Q: What does HSE06 give for an O substitutional on S in 3R-molybdenum(IV) sulfide (Wyckoff site 3a, coordination number 3 with Mo ligands, mean distance 2.40 Å, each chemical potential equal to the energy per atom of the pure element) (remark: not checked against measurements)?
A: The ΔH_f (E_F = E_VBM + E_g/2) is -0.92 eV, the stable charge state q at midgap E_F is 0.00 e and the formation energy in the 0 charge state with the Fermi level at the valence band maximum is -0.92 eV.

Q: What does ωB97M-V//r²SCAN+rVV10 give for Si₂H₆ adsorbate on an unpassivated Si₀.₅Ge₀.₅(100) substrate, p(2×2) buckled-dimer reconstruction (coverage 0.82 per nm², reacted: split into SiH3 (on Si) and SiH3 (on Ge), 1 Si-Si bond opened) (remark: the same calculation in r2SCAN+rVV10 missed its lab check; one random arrangement of the alloy; other products may be lower)?
A: The energy change on reactive adsorption of the gas-phase molecule (negative if exothermic) is -2.36 eV.

Q: What does harmonic transition-state theory on RPBE//rev-vdW-DF2 give for the reaction OCHCHCO* → OCCHCO* + H* on Co(0001)?
A: The log10 k_fwd (s⁻¹) at 200 °C is 11.8, the log10 k_fwd (s⁻¹) at 300 °C is 12.1, the log10 k_fwd (s⁻¹) at 400 °C is 12.3, the log10(k_rev/s⁻¹) at 300 °C, per site at unit coverages is 8.4 and the log10 of the reactive sticking coefficient at 300 °C is -3.5.

Task: estimate the harmonic transition-state theory on r²SCAN+rVV10//rev-vdW-DF2 result for the dissociation of adsorbed AlH₂F into adsorbed AlH₂ and F on the Al/Co-terminated CoAl(110) surface (remark: the same calculation in rev-vdW-DF2 missed its lab check on barriers; the slab's lower magnetic state isn't used).
Answer: log10 k_fwd (s⁻¹) at 200 °C -3.5, log10 k_fwd (s⁻¹) at 300 °C -0.7, log10 k_fwd (s⁻¹) at 400 °C 1.2, log10(k_rev/s⁻¹) at 300 °C, per site at unit coverages 12.2 and log10 of the reactive sticking coefficient at 300 °C 0.0

Q: What does ωB97M-V//ωB97X-D3(BJ) give for gaseous SiH2ClSiH2 (remark: not checked against measurements)?
A: The adiabatic ionization potential with rearrangement of the cation is 7.12 eV.

Q: What does r²SCAN on HSE06 geometries give for a Cr substitutional on Hf in baddeleyite-type hafnium dioxide (charge +2, spin 1, about C1 symmetry, nucleus: O with 3 Hf at 2.05 to 2.14 Å, 5.23 Å from the atom with the most spin) (remark: a lower, rearranged state exists)?
A: The ¹⁷O quadrupolar coupling constant C_Q is -1.14 MHz and the site spin magnetisation (Voronoi-cell integration) is 0.111 electrons.

Q: What does rev-vdW-DF2 give for the reaction Rh(CH3C(O)CHC(CH2)O)(acac)2* → Rh(acac)2* + CH3C(O)CHC(CH2)O* on Si-terminated MnP-type RhSi(011) (axes b < a < c) (acac: acetylacetonate) (remark: this method missed its lab check; the barrier may be too low, as DFT didn't follow the whole path; the saddle is mainly another motion than the bond's breaking)?
A: The transition-state energy relative to the adsorbed reactant is 1.17 eV.

Q: What does transition-state theory on rev-vdW-DF2//r²SCAN+rVV10 (no better than guessing on published processes) give for the initial uptake of methoxo(methyl)bis(methylcyclopentadienyl)hafnium with no inhibitor on bare Cu(111) versus amorphous SiO2 with 4.1 Si-CH3 per nm² (P_prec = 10 Pa) (remark: this method missed its lab check on sticking probabilities; first steps on ideal surfaces, not a film's selectivity; one patch of a glass that a learned potential made; the limits are for a further step that takes 1 s or no time; the slab may have a lower form; this approach missed its lab check on selectivity; uptake on Cu(111) may be too high; uptake on methylated SiO2 may be too low)?
A: The lower limit of log10 of the uptake rate on Cu(111) over that on methylated SiO2 (150 °C) is 14.2, the lower limit of log10 of the uptake rate on Cu(111) over that on methylated SiO2 (250 °C) is 11.6, the lower limit of log10 of the uptake rate on Cu(111) over that on methylated SiO2 (350 °C) is 9.8, the upper limit of log10 of the uptake rate on Cu(111) over that on methylated SiO2 (150 °C) is 22.5, the upper limit of log10 of the uptake rate on Cu(111) over that on methylated SiO2 (250 °C) is 18.3 and the upper limit of log10 of the uptake rate on Cu(111) over that on methylated SiO2 (350 °C) is 15.5.

Q: What does HSE06 on r²SCAN geometries give for an O atom (bonded to 1 In, 1 Ga and 1 Zn; 3.44 Å from the defect) at interstitial H (charge -1; as H on metal; nearest metals In at 1.8 Å, Ga at 3.0 Å, Ga at 3.0 Å, In at 3.0 Å and Zn at 3.1 Å) in low-density a-InGaZnO₄ model with ρ = 4.75 g·cm⁻³ (remark: such values missed their lab check; a learned potential made the glass; usually not the lowest form at this charge)?
A: The ¹⁷O C_Q is 5.55 MHz.

Q: What does optB88-vdW//rev-vdW-DF2 give for the elementary step O₂* → 2O* on Ir(111) in the presence of 1.9 acac* per nm² (1.61 nm² cell, acac: acetylacetonate) (remark: not checked against measurements; an adsorbed state may be short-lived)?
A: The surface reaction energy ΔE, each adsorbate in its own cell is -2.10 eV.

Task: estimate the r²SCAN+rVV10 result for the reaction Ge-H* + Ge2H6 → Ge-GeH2(GeH3)* + H2 on dimerized Ge(100)-(2×1) surface saturated with one H atom per dimer atom (1.28 nm² surface unit cell) (remark: this method missed its lab check on barriers; a lower path may exist).
Answer: E_TS − E_IS, with the adsorbed state as initial state (IS) 1.76 eV and ΔE‡ relative to the separated reactants 1.38 eV

Task: estimate the LAK result for Nb-for-Al substitution in the amorphous Al₂O₃ layer of an Mo(110)-electrode stack (site 2.4 Å from the electrode's outer plane (interface 1), 4 O neighbours, 8.9×10¹³ /cm²) (remark: one site in one model; includes another atom's leaving its site).
Answer: defect-induced gain in Bader electrons of the electrode 0.34 and atoms-in-molecules (AIM) net charge on the niobium atom 2.06 e

Task: estimate the ωB97X-D3(BJ) result for the gas-phase oxygen transfer Ir(acac) + N2O → IrO(acac) + N2 (acac: acetylacetonate).
Answer: Hirshfeld charge q_Ir in reactant 1 0.05 e, N–O bond length (reacting bond, second reactant) 1.18 Å, BO_Mayer(N–O) of the reacting bond in reactant 2 1.74 and q_Hirshfeld(N) at the reaction site in reactant 2 0.22 e

Q: What does HSE06 on r²SCAN geometries (VASP) give for H occupying an interstitial site at an APB on the (110) plane of gallium(III) arsenide (F-43m, cubic) (laterally displaced from the ideal structure, net charge +1 e (e > 0)) (remark: not checked against measurements)?
A: The defect–fault interaction energy at the energetically preferred fault site, negative if attractive is -0.784 eV.

Task: estimate the transition-state theory on ωB97M-V//r²SCAN+rVV10 result for WF6 adsorbed on amorphous Al2O3 with 7.2 OH per nm² (1.11 nm² cell, gas at 10 Pa) (remark: not checked against measurements; includes a surface proton's move; one patch of a glass that a learned potential made; the slab has a lower form).
Answer: log10 of the equilibrium fractional coverage of the molecular (non-dissociated) precursor state at 250 °C, ignoring its reactions 0.0

Task: estimate the LAK ΔSCF on r²SCAN geometries result for a Zn atom (neighbours O at 1.90, 1.97, 1.99 and 2.20 Å; nearest metal Zn at 2.91 Å; 2.77 Å from the defect) at an O vacancy (charge +2; the missing O was bonded to 2 In and 1 Zn; nearest metals In at 2.0 Å, In at 2.1 Å, Zn at 2.8 Å, Zn at 3.3 Å and Zn at 3.5 Å) in amorphous In-Zn oxide (In:Zn = 1:1) (remark: not checked against measurements; a learned potential made the glass; without the cell's charged background, about 0.2 eV higher per unit of positive charge).
Answer: ΔE_B(Zn 2p) with respect to the pristine-film Zn average 0.29 eV

Q: What does rev-vdW-DF2 give for the reaction CHNH* → CNH* + H* on Si-terminated ZrSi2(021) (axes c < a < b) (remark: this method missed its lab check)?
A: The transition-state energy relative to the adsorbed reactant is 0.96 eV.

Task: estimate the r²SCAN result for an added chlorine atom in amorphous Ti₃₅Si₂₂N₄₃ (mean over cells, at the highest saddle of the easiest endless path) (remark: a learned potential made the glass).
Answer: distance from Cl to the nearest host atom 2.39 Å and coordination number of Cl 8

Task: estimate the PBEsol ΔSCF on r²SCAN+rVV10 geometries result for a C atom (bonded to H and 2 C, and to Si of the surface) of intact adsorbed thiophene on pristine NiSi(010) in the Pnma setting with b as the smallest lattice parameter (coverage 0.89 × 10¹⁴ cm⁻²) (remark: its lab check passed, but had no case like this; the thin slab distorts; the surface is metastable, as it has a lower form).
Answer: binding energy of the C 1s photoemission line (zero at the Fermi level, calibrated using one measured line) 284.57 eV

Q: What does rev-vdW-DF2 give for N(CH₃)₃ adsorbed on Rh(111) already carrying 9.9 AlCl adsorbates per square nanometre (1.01 nm² surface supercell) (remark: this method missed its lab check on clean surfaces)?
A: The adsorption energy E_ads (negative = bound) is -0.38 eV.

Task: estimate the PBEsol on r²SCAN+rVV10 geometries result for perovskite SrTiO3 with 2 N for O and 1 O vacancy in 4 formula units (lowest arrangement found, stress-free, space group P1, pseudocubic axes a ≤ b ≤ c) (remark: not checked against measurements).
Answer: avg. O Born effective charge (BEC, aa component) -3.40 e, mean Born charge of oxygen in the b direction -3.00 e, average c-axis Born charge of oxygen -2.65 e, avg. N Born effective charge (BEC, aa component) -1.91 e, mean Born charge of nitrogen in the b direction -3.67 e and average c-axis Born charge of nitrogen -4.26 e

Task: estimate the r²SCAN+rVV10//PBE0-D3(BJ) result for the gas-phase reaction Cu(dmap)2 → Cu(CH3N(CH3)CH2CHO)(dmap) + CH3 (dmap: 1-dimethylamino-2-propoxide) (remark: not checked against measurements; a species has a lower, rearranged form).
Answer: 298 K enthalpy of reaction 288.9 kJ/mol

Task: estimate the ωB97M-V//ωB97X-D3(BJ) result for the gas-phase dissociation MoCp(CO)⁺ → MoCp + CO⁺ (remark: not checked against measurements).
Answer: dissociation energy at 0 K 9.90 eV

Q: What does r²SCAN+rVV10 give for one He atom in carbon-doped oxide (SiCOH) with one CH3 per Si (amorphous Si₂₂C₂₂O₃₃H₆₆ model) (at the top of the barrier in one periodic cell's bottleneck, closest contact 2.20 Å between He of the gas and H of the glass, opening centred 1.33 Å from the nearest atom of the undisturbed structure) (remark: the glass is a bond-switching model)?
A: The Bader charge on He is -0.02 e, the maximum displacement d_max of any glass atom is 1.15 Å and the glass strain energy is 0.09 eV.